Computed values

We ran B2GP-PLYP-D3(BJ)//ωB97X-D3(BJ) on the PtCl2 + O⁻ channel of DEA to gaseous PtOCl2 (remark: not checked against measurements; a ground state's spin is unsure) and found that its thermochemical onset at 0 K is 1.21 eV. When a (110) superlattice of rutile TiO2 and SnO2 (2 and 1 cation planes in turn, stress-free, space group P2/m) is calculated with HSE06 on r²SCAN+rVV10 geometries (remark: not checked against measurements; the rutile cell can't hold a distortion that may lower it), the theoretical band gap Eg is 3.73 eV. We ran PBE0-D3(BJ)//ωB97X-D3(BJ) on the gas-phase oxygen transfer Ru(dmbd)(CO)2 + N2O → RuO(dmbd)(CO)2 + N2 (dmbd: 2,3-dimethylbutadiene) (remark: the same calculation in ωB97M-V missed its lab check on transition metals' reaction enthalpies) and found that its ΔH_rxn at 298 K is -67.4 kJ/mol. When a Si atom (bonded to 3 O at 1.70 to 1.74 Å; 1.7 Å from the defect's centre; 1.7 Å into the amorphous SiO2 from the interface) at an O vacancy (charge -1; spin moment 1 μB; 2.7 Å into the amorphous SiO2 from the interface) in a stack of SiO2 over Si3N4 is calculated with HSE06 ΔSCF (remark: atoms' shifts narrowly missed their lab check; one small model of the interface; the mean of any spin-split line; the frozen core made Si's shifts 12% too large in test molecules), the Si 2p core-level shift relative to the same atom in the defect-free structure is -3.37 eV. When the gas-phase electron-impact dissociative ionization Mo(CO)(NH3) + e⁻ → NH3⁺ + Mo(CO) + 2e⁻ is calculated with r²SCAN-D4//ωB97X-D3(BJ) (remark: not checked against measurements), the thermochemical onset at 0 K is 11.08 eV. When the reaction Ti(NMe2)4 → Ti(NMe2)3* + NMe2* (dissociative adsorption) on pristine Ru(0001) surface (slab model with a 1.01 nm² lateral cell) is calculated with transition-state theory on r²SCAN+rVV10 (remark: this method missed its lab check on barriers), the log10[k(100 °C)/s⁻¹], starting from the adsorbed state is 2.9, the log10[k(200 °C)/s⁻¹], starting from the adsorbed state is 5.1, the log10[k(300 °C)/s⁻¹], starting from the adsorbed state is 6.6 and the log10[k(400 °C)/s⁻¹], starting from the adsorbed state is 7.6. When initially bare Al(110), after adsorbing 17.8 O per nm² (0.90 nm² cell) is calculated with r²SCAN+rVV10 (remark: a rebuilt layer, which a real surface needn't reach; from a provisional projection), the mean O-Al ICOHP for added O bonded to 3 Al is -5.32 eV and the ICOBI-derived mean bond order of O–Al bonds formed by added O having 3 Al in the first coordination shell is 0.52. When the dissociation of gaseous TeH(NCO) into TeH and NCO is calculated with CCSD(T)//ωB97X-D3(BJ) (remark: not checked against measurements), the D_0 is 2.43 eV.